DFT results

At the PET-OMAD-S (machine-learned potential) level, TlLiCu2Br4 (I222, no. 23) shows a compression modulus of 15 GPa.
At the HSE06 level, Rb4TeHI (I4mm) shows a theoretical energy gap of 2.89 eV.
According to r²SCAN, wurtzite boron phosphide has a lattice constant a of 3.188 Å, a lattice parameter c of 5.290 Å, a ρ of 2.981 g/cm³, a ⟨dNN⟩ of 1.957 Å and an average nearest-neighbor distance around B (CN = 4) of 1.963 Å. When BP (cubic, F-43m) is measured, the density is 2.97 g/cm³.
According to SCAN, Be2Cd2STe3 (P-4m2, no. 115) has a theoretical energy gap of 1.30 eV.
At the r²SCAN level, W2SSe3 (P-3m1, no. 164) shows a theoretical energy gap of 0.00 eV.
According to LDA, alpha-tin monosulfide (Pnma, no. 62) (-2.25% biaxial strain in the (001) plane) has a theoretical smallest direct gap of 1.044 eV. In experiments on unstrained SnS (orthorhombic, Pnma), the smallest direct gap is 1.3 eV (bulk).
At the r²SCAN level, Pd2AgAs (Fm-3m) (on the lattice of Pd2AgSb) shows an average DOS within approximately ±0.2 eV of the Fermi level of 0.422 states/eV per atom, an average Fermi velocity of 6.554 10⁵ m/s, a polarization-averaged intraband plasma energy of 5.374 eV and a mean ρ0 × λ over crystal directions of 11.49 10⁻¹⁶ Ω m².
According to LDA, CsHI2 (I4/mcm) has a conduction-band effective mass of 0.30 m_e.
According to r²SCAN, SnGe3Si8 (P3m1, no. 156) has a lattice constant a of 3.949 Å, a lattice parameter c of 19.41 Å, a ρ of 3.556 g/cm³ and a ⟨dNN⟩ of 2.394 Å.
At the vdW-DF-cx level, KVTe3 (C2221, no. 20) (remark: doubtful: it includes the strain energy of another functional's geometry) shows a ΔEf of -0.52 eV per atom.
At the PET-OMat-S+D3(BJ) (machine-learned potential) level, KLi2P (R3m, no. 160) shows a second-order elastic constant C44 of 2.29 GPa and a Poisson's ratio from the Hill-averaged bulk and shear moduli of 0.258.
At the BEEF-vdW level, HfZr2Pt3Sn3 (Amm2) shows a ΔEf of -0.71 eV per atom.